Simulation summary

Crystal; Symmetry; Case; Method; Result; experiment
In4AlP5; I-4, No. 82; -; PET-OMat-S (machine-learned potential); "C44 45.75 GPa; νH 0.269; empirically estimated Vickers hardness 5.209 GPa; polycrystalline longitudinal sound velocity 5.080 km s⁻¹; aggregate shear-wave velocity VS 2.854 km s⁻¹; Debye characteristic temperature from elastic data 322.8 K"; -
Na4AlInI6; C2/m, No. 12; -; r²SCAN; static dielectric constant 18.2; -
YLu5WO12; P1, No. 1; -; r²SCAN; static dielectric constant 23.5; -
Al5Sb3As2; Cm, No. 8; +2.25% biaxial strain parallel to (001); SevenNet-0 (machine-learned potential); lowest Γ-point phonon frequency excluding acoustic modes (imaginary reported as negative) 66.88 cm^-1; -
Zr3V3N4; R32, No. 155; -; PET-OMAD-S (machine-learned potential); average volume per atom 11.7 Å^3/atom; -
CaSiF6; Fm-3m, No. 225; -; HSE; formation energy -3.67 eV per atom; CaSiF6 (tetragonal): formation enthalpy -2824 kJ/mol (298.15 K)
NbTa3CN3; P3m1; -; GGA-PBEsol; "density of states within about 0.2 eV of the Fermi energy 0.342 states/eV per atom; polycrystalline shear modulus in the Voigt-Reuss-Hill approximation 224.7 GPa; Hill Young's modulus EH 552.3 GPa; C11 621.0 GPa; C12 210.7 GPa; C13 142.6 GPa"; -
CsIrSe2; P-3m1, No. 164; -; r²SCAN+D3(BJ)-ATM; static dielectric constant 11.4; -